PbAgOF in P4/nmm; SevenNet-0 (machine-learned potential); energy of formation: -0.95 eV/atom
Cu6SnGa in Pmm2; PET-MAD-S 1.6 (machine-learned potential); energy of formation: -0.04 eV/atom
ScHg3C in Pm-3m, #221; DFT-PBE; energy of formation: 0.88 eV/atom
ZrGeO4 in I-4m2, #119; DFT-PBE; energy of formation: -2.44 eV/atom
Hg4CBr4 in I4/mmm; PET-OMat-S (machine-learned potential); energy of formation: 0.26 eV/atom
Ru2FeTa in Fm-3m, #225; DFT-r2SCAN; energy of formation: -0.31 eV/atom
PbCr2SnO6 in P4mm, #99; DFT (LDA) (remark: doubtful: it includes the strain energy of another functional's geometry); energy of formation: -1.87 eV/atom
Hf5CoSn3 in P63/mcm; PET-OMat-S (machine-learned potential); energy of formation: -0.40 eV/atom